First-principles data

| formula | method | Ru-C distance in the transition state (breaking bond) [Å] | magnitude of the transition state's imaginary frequency (rigid slab) [cm-1] | net Bader charge on the adsorbate in the transition state [e] | zero-point correction to the forward barrier [eV] |
|---|---|---|---|---|---|
| reaction Ru(cyclo[C(CH2CH2)CHCHCHCH])(EtCp)* → Ru(EtCp)* + cyclo[C(CH2CH2)CHCHCHCH]* on Ru(10-11) | rev-vdW-DF2 | 2.52 | 206 | -0.45 | 0.01 |